Simulation summary

formula  symmetry  functional  result  experiment
monoclinic MnO₂Sr  P2₁/m  r2SCAN+U  volume 14 Å³ per atom  -
tetragonal AlO₄P  I-4  r2SCAN, from the elastic constants  longitudinal sound speed of a polycrystal 4.91 km/s; shear sound speed of a polycrystal 3.28 km/s; Debye temperature from the elastic constants 425 K  AlO4P (α-quartz type, P3121): longitudinal speed of sound = 5.29 km/s (298 K, Hill average from single-crystal constants, ultrasonic pulse), transverse speed of sound = 3.55 km/s (298 K, Hill average from single-crystal constants, ultrasonic pulse), Debye temperature = 492.5 K (298 K, from elastic constants, ultrasonic pulse)
orthorhombic Lu₂NpPt₅Sc₂  Cmcm  r2SCAN  volume 20 Å³ per atom  -
Cs3VSe4  Pnma  r2SCAN+rVV10  energy of formation -1.3 eV per atom  -
triclinic HLiO  P1  r2SCAN+rVV10  energy of formation -1.6 eV per atom  HLiO (tetragonal, P4/nmm): formation enthalpy = -484.9 kJ/mol (298 K)
tetragonal BiBr₂EuO₂  P4mm  the free ion's multiplets  free f ion's effective moment at 300 K 3.1 μB  -
rhombohedral OPb  R3m  r2SCAN+rVV10  net moment 0.0 μB per atom  -
orthorhombic Hf₂Ni₃Si₄  Cmce  PBE  density 8.76 g/cm³; energy above competing phases -14 meV/atom; cohesive energy 5.78 eV/atom; states at Fermi level 0.38 per eV per atom  -
trigonal BrKRb  P-3m1  r2SCAN+rVV10  energy of formation -1.3 eV per atom  -
trigonal GaNOZn  P3m1  r2SCAN  energy of formation -1.2 eV per atom  -
TiNb2Ru3As3  Imm2  r2SCAN  volume 17 Å³ per atom  -
TlLaTe2  Fm-3m  r2SCAN+rVV10  volume 31 Å³ per atom  -
Ca3EuN2H2  R-3m  r2SCAN  volume 16 Å³ per atom  -
KMgTlAs2  I-4m2  HSEsol  computed band gap 0.1 eV  -
cubic AsCoFe₂  F-43m  r2SCAN  net moment 1.5 μB per atom  -
RbAgSe  P4/nmm  r2SCAN+rVV10  computed least direct gap 0.95 eV  -
trigonal MnS₅Zn₄  P3m1  r2SCAN  volume 20 Å³ per atom  -
TaCoNi  Imma  r2SCAN  largest atomic moment 1.36 μB; magnetisation 0.00 T; size of the spin polarisation at Fermi level 0.0 %; lead of parallel spins over the best other order -37 meV per magnetic atom  -
monoclinic H₆P₂SSe  P2₁  r2SCAN+D4  volume 15 Å³ per atom  -
Sr2TaMoO6  Fm-3m  r2SCAN+U  net moment 0.0 μB per atom  -
NiMnSbO6  Cmmm  r2SCAN  density 6.07 g/cm³; energy above competing phases 48 meV/atom; cohesive energy 4.58 eV/atom; states at Fermi level 0.19 per eV per atom  -
monoclinic Co₂F₆K  P2₁/m  r2SCAN+U  energy of formation -2.4 eV per atom  -
Ce2Ir7  R-3m  PBE  energy of formation -0.5 eV per atom  -
MgMn2O4  I41/amd  a study of an altermagnet's splitting in HSE06 (with PBE+U's k-mesh correction)  mean altermagnetic splitting in HSE06 0.078 eV  -